Calculated properties

Within r2SCAN, orthorhombic ordered Hg<sub>0.25</sub>Zn<sub>0.75</sub>Te [Pmm2, #25] is found to have a volume of 30.0 Å^3/atom.

hexagonal AlNb<sub>12</sub>Si<sub>5</sub>C<sub>6</sub> [P-62m, #189] was studied in MS0, where its volume equals 13.9 Å^3/atom.

orthorhombic PtSO<sub>4</sub> [Cmcm, #63] was studied in PBEsol, where its volume equals 11.4 Å^3/atom.

Within PET-OMat-S (machine-learned potential), tetragonal Zn<sub>2</sub>SrGe<sub>2</sub> [P4/nmm, #129] is found to have a volume of 20.9 Å^3/atom.